DFT results

PBEsol+SOC run on Ta2Se3 (P21/m) finished: density of states within about 0.2 eV of the Fermi energy = 0.408 states/eV per atom
r2SCAN+rVV10 run on Ni3In (Pm-3m), +2% uniaxial strain along [110] finished: density of states within about 0.2 eV of the Fermi energy = 0.693 states/eV per atom, average Fermi velocity = 2.932 10⁵ m/s, spin polarisation of the electronic states near the Fermi level = -63.72 %, maximum site-projected spin moment = 0.366 Bohr magnetons, total energy per atom referenced to zero strain = 3.067 meV/atom, axial stress under uniaxial loading (tensile positive) = 3.808 GPa
LDA run on RhMnCaP2 (I-4m2) finished: density of states within about 0.2 eV of the Fermi energy = 0.431 states/eV per atom
HSE06 run on CuNiCaSi (P-6m2) finished: density of states within about 0.2 eV of the Fermi energy = 0.361 states/eV per atom
SCAN run on PtSnS2Te2 (P3m1), +1% biaxial strain parallel to (0001) finished: density of states within about 0.2 eV of the Fermi energy = 0.277 states/eV per atom
r2SCAN run on RuPtW (P4/nmm) finished: density of states within about 0.2 eV of the Fermi energy = 0.551 states/eV per atom
r2SCAN run on InGaNAs (Pmn21), -2% biaxial strain parallel to (001) finished: density of states within about 0.2 eV of the Fermi energy = 0.019 states/eV per atom, total energy per atom referenced to zero strain = 6.417 meV/atom, average in-plane stress (tensile positive) = -2.802 GPa
r2SCAN+rVV10 run on Ge6SiC (R3m), +1% [0001] uniaxial strain finished: density of states within about 0.2 eV of the Fermi energy = 0.059 states/eV per atom, total energy per atom referenced to zero strain = 1.187 meV/atom, axial stress under uniaxial loading (tensile positive) = 1.930 GPa
HSE06 run on ZrTi (P21/m), at the lattice parameters of TiTa (remark: doubtful: a control may not isolate what it is meant to, or may not be quite as described) finished: density of states within about 0.2 eV of the Fermi energy = 0.904 states/eV per atom
WC run on Sc3TiIr4 (P4/mmm) finished: density of states within about 0.2 eV of the Fermi energy = 0.441 states/eV per atom
r2SCAN+rVV10 run on Ba2Zn4AlGaGe2 (Amm2) finished: density of states within about 0.2 eV of the Fermi energy = 0.345 states/eV per atom
MS0 run on Cd3BaTe4 (Cmmm) finished: density of states within about 0.2 eV of the Fermi energy = 0.436 states/eV per atom